binary-encounter-Bethe (BEB) theory on G0W0 levels//ωB97X-D3(BJ) run on gaseous TiMeCl, name: chloro(methyl)titanium (remark: not checked against measurements) finished: total ionisation cross section σ_ion for 50 eV electrons = 11.1 Å², total ionisation cross section σ_ion for 70 eV electrons = 11.5 Å², total ionisation cross section σ_ion for 100 eV electrons = 11.0 Å², total ionisation cross section σ_ion for 200 eV electrons = 8.63 Å², total ionisation cross section σ_ion for 500 eV electrons = 5.03 Å², total ionisation cross section σ_ion for 1000 eV electrons = 3.04 Å²